{"formula": "Eu2O2Se", "sg": "P-3m1", "xc": "DFT-PBEsol", "volume [Å³ per atom]": 18.0}
{"formula": "monoclinic C3H2F6O4S2", "sg": "P21, monoclinic", "xc": "PBEsol+D3(BJ)", "calculated band gap [eV]": 5.62}
{"formula": "tetragonal Ni9AlSn2", "sg": "I4/mmm, tetragonal", "case": "I4/mmm-type order, 56% pairs of dissimilar atoms", "xc": "DFT (r2SCAN)", "volume [Å³ per atom]": 12.1}
{"formula": "rhombohedral Nb2Zr2CN3", "sg": "R-3m, rhombohedral", "xc": "LAK", "volume [Å³ per atom]": 11.9}
{"formula": "BaZn2Si", "sg": "R3m", "xc": "hybrid DFT (HSE06)", "formation energy [eV per atom]": -0.18}
{"formula": "tetragonal LaAgIn5", "sg": "P4/mmm, tetragonal", "xc": "r2SCAN+SOC", "volume [Å³ per atom]": 25.8}
{"formula": "B20 CrGe", "sg": "P213", "case": "+0.75% uniaxial strain along [111]", "xc": "hybrid DFT (HSE06)", "calculated band gap [eV]": 0.00}
{"formula": "trigonal Au7Ni2", "sg": "P-31m, trigonal", "xc": "SevenNet-l3i5 (machine-learned potential)", "bulk modulus [GPa]": 112}